NiBeB [Pnma], double counting: fixed, bands: pbesol, kelvin: 600
functional: PBEsol+DMFT at 600 K with a fixed double counting, paramagnetic
charge gap of the paramagnetic DMFT solution: 0.0 eV
DFT+DMFT mass enhancement factor: 1.14
γ_DMFT per f.u.: 3.1 mJ/(mol K²)
max. long-lived local moment mz (DMFT, PM phase): 0.03 μ_B
largest single-axis instantaneous local moment from dynamical mean-field theory: 1.02 μ_B

orthorhombic ZnCoO2 [Pna21]
functional: r2SCANh
formation energy: -1.52 eV atom⁻¹